α-cristobalite SiO2(101) with 4.9 single silanols per nm², reaction O-HfCl3* + NH3 → O-HfCl2(NH2)* + HCl (co-reactant's ligand exchange; following O-H* + HfCl4 → O-HfCl3* + HCl; the grafted Hf is bonded to one O and one OH of the surface), 1.63 nm² cell
functional: RPBE//r²SCAN+rVV10
remark: not checked against measurements
adsorption energy before reaction, E(adsorbed) − E(separated): -0.74 eV
energy of the separated products relative to the separated reactants: 0.78 eV
reaction energy at the most stable site found, from separated reactants to separated products: 0.73 eV
reaction energy ΔE, separated reactants → adsorbed products (before desorption): 0.74 eV
desorption energy of the gaseous product: 0.03 eV

molybdenum monophosphide (MoP) (#187), freestanding 0.8 nm (0001) film, 5 atomic layers thick, Mo-terminated top and bottom, top side covered with 5.5 ordered Cl adatoms per nm²
functional: PBEsol on rescaled r²SCAN geometries
remark: not checked against measurements; the adsorbed atoms are so close that they probably repel and overlap
E_ads per Cl atom (vs. ½ Cl2, negative = exothermic, ZPE excluded): -3.29 eV

inverse spinel dizinc stannate (#91), Ca-for-Sn substitution
functional: r2SCAN meta-GGA
Q_Bader(Ca), q = -1: 1.55 e
Q_Bader(Ca), q = -2: 1.54 e

bare Ag(111) surface, ordered monolayer of the carboxylic acid C5H10O2 (R-COOH → RCOO* + ½ H2, R = butyl), molecules packed at 5.56 per nm², 2 to a cell
functional: rev-vdW-DF2
remark: this kind of calculation missed its lab check; such tilts were far too large
mean polar angle of the tail axes w.r.t. the surface normal: 34 deg